Calculated properties

crystal & space group & theory & remark & result \\
\hline
HfSe3 on GeBi2Te4 & - & HSE06 with r2SCAN's spin-orbit shift & - & theoretical bandgap of HfSe3 1.05 eV \\
SrO(100)/Sr2Sn(100) junction & - & r2SCAN+rVV10 with HSE06 band edges & - & E_v(SrO) - E_v(Sr2Sn) -3.68 eV; E_c(SrO) - E_c(Sr2Sn) 0.564 eV \\
Na3As(0001) with a Bi2Te2Se(0001) overlayer & - & r2SCAN+rVV10 & - & work of separation (WoS) 0.440 J/m^2; smallest cross-interface atomic separation 3.20 Å; interfacial dipole energy 1.62 eV \\
Ti on InAlP2(110) & - & DFT-r2SCAN & - & interface energy -1.36 J/m^2 \\
MgB9N(10-11) covered by Ta5Si3(211) & - & r2SCAN+rVV10 with HSE06 band edges & this method failed a lab check: a barrier's change between two metals on one substrate & Φ_Bn 0.912 eV; Φ_Bp 1.44 eV \\
BaSiO3(001)/InGaO3(0001) junction & - & r2SCAN+rVV10 with HSE06 band edges & - & E_v(BaSiO3) - E_v(InGaO3) -0.00737 eV; E_c(BaSiO3) - E_c(InGaO3) 3.16 eV \\
GeI2/PtSTe heterobilayer & - & HSE06 with r2SCAN's spin-orbit shift & - & theoretical bandgap of PtSTe 1.23 eV; theoretical bandgap of GeI2 2.66 eV \\
Y4CoSe3 & P2/c & DFT-r2SCAN & - & total magnetic moment per atom 0.00 μB/atom \\
Ru(10-11) with a Ta4AlC3(0001) overlayer, fit 3 & - & r2SCAN+rVV10 & - & work of separation (WoS) 5.87 J/m^2; smallest cross-interface atomic separation 2.44 Å; V_CPD -0.133 eV \\
ZrOsGe & P-62m & the RPA on formation and cohesion (on r2SCAN's orbitals) & from hcp Zr & compound formation energy from RPA total energies -0.67 eV per atom \\
Lu5Si3/Si(111) & - & DFT-r2SCAN & - & interface energy 0.755 J/m^2 \\
I4/mmm CsAuCl3(100) on Fm-3m LiCl(100) & - & r2SCAN+rVV10 with HSE06 band edges & - & E_v(CsAuCl3) - E_v(LiCl) 1.39 eV; E_c(CsAuCl3) - E_c(LiCl) -5.67 eV \\